DFT results

hybrid DFT (HSE06) run on Mo4C3 in No. 166 finished: density of states within about 0.4 eV of the Fermi energy = 0.386 states/eV per atom
MS2 run on HfZrGe4 in No. 38, 1/1 superlattice finished: density of states within about 0.4 eV of the Fermi energy = 0.296 states/eV per atom
TPSS run on CoCuF4 in Cmmm, 1 + 1 superlattice finished: density of states within about 0.4 eV of the Fermi energy = 0.393 states/eV per atom, spin polarization near the Fermi level = -96.15 %, largest atomic spin magnetic moment = 2.792 μB
rSCAN run on Sr4RhAu in P4/mmm, 1 + 1 superlattice finished: density of states within about 0.4 eV of the Fermi energy = 0.397 states/eV per atom
TM run on HfLi2Au2Hg in Cm finished: density of states within about 0.4 eV of the Fermi energy = 0.395 states/eV per atom
r2SCAN-L run on HfFeIr2Co2Al2 in P-4m2 finished: density of states within about 0.4 eV of the Fermi energy = 0.404 states/eV per atom, spin polarization near the Fermi level = 3.48 %, largest atomic spin magnetic moment = 2.998 μB
DFT (r2SCAN) run on CdHgSe2 in No. 123, 3/3 superlattice finished: density of states within about 0.4 eV of the Fermi energy = 0.383 states/eV per atom
DFT (r2SCAN) run on MoCr5AlGa in No. 115, 2/2 superlattice finished: density of states within about 0.4 eV of the Fermi energy = 0.635 states/eV per atom
DFT (r2SCAN) run on SrCaPd4Al2 in No. 11, 2/2 superlattice finished: density of states within about 0.4 eV of the Fermi energy = 0.358 states/eV per atom
DFT (PBEsol) run on InCrFBr2 in No. 123 finished: density of states within about 0.4 eV of the Fermi energy = 0.174 states/eV per atom, spin polarization near the Fermi level = 97.54 %, VRH shear modulus G = 21.63 GPa, aggregate Young's modulus Y (VRH) = 56.38 GPa, second-order elastic constant C11 = 79.54 GPa, second-order elastic constant C12 = 23.22 GPa
DFT (PBEsol) run on TiIr5 in No. 65 finished: density of states within about 0.4 eV of the Fermi energy = 0.803 states/eV per atom
r2SCAN+rVV10 run on orthorhombic TiNiSi in Pnma finished: density of states within about 0.4 eV of the Fermi energy = 0.467 states/eV per atom
r2SCAN+SOC run on Nb2C in No. 164 finished: density of states within about 0.4 eV of the Fermi energy = 0.416 states/eV per atom
vdW-DF2 run on HfTiCu3 in No. 99, 1/1 superlattice finished: density of states within about 0.4 eV of the Fermi energy = 0.526 states/eV per atom, spin polarization near the Fermi level = 1.25 %, largest atomic spin magnetic moment = 0.278 μB
DFT (r2SCAN) run on Nb2NiRu in No. 51, 4/4 superlattice finished: density of states within about 0.4 eV of the Fermi energy = 0.986 states/eV per atom
WC run on Ga3AsSb2 in F222 finished: density of states within about 0.4 eV of the Fermi energy = 0.387 states/eV per atom